{"formula": "Fe₃AlSi₂(1 1 0) surface", "sg": "P4/mmm, tetragonal", "case": "5.8 Å thick film", "xc": "PBEsol", "work function [eV]": 5.0}
{"formula": "orthorhombic KCNS", "case": "neutral V_K, 32 atoms/cell", "xc": "LDA", "remark": "doubtful", "net spin moment of the cell [μB]": 0.431, "largest spin moment on one atom [μB]": 0.052}
{"formula": "RuCo₄Ni₂", "sg": "I4mm, tetragonal", "case": "neutral V_Co (next to 4 Co, 4 Ni and 4 Ru), 35 atoms/cell", "xc": "r²SCAN", "mean outward shift of the defect site's first shell of neighbours [Å]": -0.024, "largest shift of a host atom [Å]": 0.049}
{"formula": "molybdenum monoarsenide (MoAs)", "sg": "P3m1, trigonal", "case": "neutral Asᵢ, 36 atoms/cell", "xc": "r²SCAN", "density of states within about 0.4 eV of the Fermi level [states/eV per atom]": 0.445}
{"formula": "Mn₂Co₃Al(0 1 0) surface", "sg": "Cmmm, orthorhombic", "case": "11.9 Å thick film", "xc": "HSE06", "magnetic moment [μB per atom]": 1.9}
{"formula": "MgHg₄Zn₃S₈", "sg": "P3m1, trigonal", "case": "neutral V_S (site 2 of 8), 48 atoms/cell", "xc": "r²SCAN", "mean outward shift of the defect site's first shell of neighbours [Å]": -0.272, "largest shift of a host atom [Å]": 1.155}
{"formula": "RhAuIn4", "sg": "P4/mmm", "case": "(101) surface, 3.7 Å film", "xc": "r²SCAN", "mean distance to the nearest neighbour [Å]": 2.681, "distance between the film's outermost nuclei [Å]": 1.833, "shortest distance between two atoms [Å]": 2.631}
{"formula": "Zn₆S₅Se", "sg": "C222, orthorhombic", "case": "neutral V_S (site 2 of 3), supercell size: 24 atoms, reference: pure elements", "xc": "MACE-MPA-0 (machine-learned potential)", "formation energy [eV]": 3.6}
{"formula": "K₂LiScCl₆(1 0 0) surface", "sg": "I4/m, tetragonal", "case": "13.8 Å thick film", "xc": "HSE06", "surface energy [J/m²]": 0.2}
{"formula": "tritin tetroxide (Sn₃O₄)", "sg": "P2₁/c, monoclinic", "case": "Si_Sn (3-fold site), 1-in-12 replacement", "xc": "r²SCAN", "remark": "doubtful: it includes the strain energy of another functional's geometry", "substitution energy [eV]": -0.6}
{"formula": "MnFe₃Co(1 0 0) surface", "sg": "Imm2, orthorhombic", "case": "3.6 Å thick film", "xc": "r²SCAN", "magnetic moment [μB per atom]": 2.9}
{"formula": "HfTiC2", "case": "(100) film, about 10 Å thick ({110} on the underlying cubic axes), with Nb for the outermost Ti", "xc": "HSE06", "density of states within about 0.2 eV of the Fermi level [states/eV per atom]": 0.309}
{"formula": "LiBaBiI₅Cl", "sg": "P1, triclinic", "xc": "PBEsol", "volume [Å³ per atom]": 39}
{"formula": "BaSn₂Ge₂(1 0 0) surface", "sg": "I4/mmm, tetragonal", "case": "7.4 Å thick film", "xc": "HSEsol", "calculated band gap [eV]": 0.0}
{"formula": "yavapaiite-type SrGeP₂O₈", "sg": "C2/m, monoclinic", "case": "Ga_Ge, 1-in-4 replacement", "xc": "r²SCAN", "lattice constant a [Å]": 7.898, "lattice constant b [Å]": 5.113, "lattice constant c [Å]": 7.351, "mean distance from the doped site to its 6 nearest neighbours [Å]": 1.948, "change in volume per atom [%]": 1.105}
{"formula": "TaNbMoP₃", "sg": "Cm, monoclinic", "case": "neutral V_Mo, 36 atoms/cell", "xc": "r²SCAN", "mean outward shift of the defect site's first shell of neighbours [Å]": 0.001, "largest shift of a host atom [Å]": 0.064}
{"formula": "Fe₄Pd₅", "sg": "I4/mmm, tetragonal", "xc": "HSE12", "calculated band gap [eV]": 0.0}
{"formula": "Pu₄BiSb₃", "sg": "Pm3̄m, cubic", "xc": "PET-OMat-S (machine-learned potential)", "transverse speed of sound in a polycrystal [km/s]": 1.655, "elastic Debye temperature [K]": 173.8}
{"formula": "RhCoP(1 0 0) surface", "sg": "P4/nmm, tetragonal", "case": "3.5 Å thick film", "xc": "r²SCAN", "mean distance to the nearest neighbour [Å]": 2.204, "distance between the film's outermost nuclei [Å]": 1.856, "shortest distance between two atoms [Å]": 2.173}
{"formula": "Ge3Sb2Se3Te3", "sg": "Cm", "case": "In substituting for Ge (site 2 of 3), 1 in 9", "xc": "rVV10", "density of states within about 0.4 eV of the Fermi level [states/eV per atom]": 0.291}
{"formula": "In₄GaP₄Sb", "sg": "Imm2, orthorhombic", "xc": "PET-OMat-S+D3(BJ) (machine-learned potential)", "formation energy [eV per atom]": -0.1}
{"formula": "In₅As₂Sb₃(0 1 0) surface", "sg": "Cm, monoclinic", "case": "6.7 Å thick film", "xc": "r²SCAN", "electron affinity [eV]": 4.4}
{"formula": "Hf₄NbC₂N₃", "sg": "I4mm, tetragonal", "case": "neutral V_C (next to 2 Hf and 4 Nb), 50 atoms/cell", "xc": "r²SCAN", "density of states within about 0.4 eV of the Fermi level [states/eV per atom]": 0.288}
{"formula": "NbSn2PtSe8", "sg": "P2/m", "xc": "SCAN+rVV10", "volume [Å³ per atom]": 25}